PET-MAD-S 1.6 (machine-learned potential) gives Sc₈Te₇Se₅ (space group Pm) a VRH shear modulus G of 25.38 GPa, a Young's modulus (Voigt–Reuss–Hill average) of 65.06 GPa, a highest Γ-point phonon frequency of the simulation cell of 255.1 cm^-1, a ν (Hill average) of 0.282, a polycrystalline longitudinal elastic wave velocity vl of 3.885 km s⁻¹ and a S-wave velocity of the polycrystalline material of 2.142 km s⁻¹.
HSE06 gives Ba₂As₃P₃ (space group Cm) a VRH shear modulus G of 23.19 GPa, a Young's modulus (Voigt–Reuss–Hill average) of 58.62 GPa, a mixing energy relative to BaP₃ and BaAs₃ in the C2/m structure of 37.33 meV atom⁻¹, a ν (Hill average) of 0.264, a polycrystalline longitudinal elastic wave velocity vl of 3.945 km s⁻¹ and a S-wave velocity of the polycrystalline material of 2.234 km s⁻¹.